Calculated properties

PBEsol + SOC run on Ta4NbRh [No. 65] finished: phonon energy at which the cumulative resistivity at 77 K reaches 50% of its total = 17 meV
r²SCAN run on NdPdAs [No. 194] finished: phonon energy at which the cumulative resistivity at 77 K reaches 50% of its total = 11 meV
r²SCAN run on MgRh4Zn2Si [No. 123] finished: phonon energy at which the cumulative resistivity at 77 K reaches 50% of its total = 16 meV
PBEsol + SOC run on YPtIn [No. 189] finished: phonon energy at which the cumulative resistivity at 77 K reaches 50% of its total = 11 meV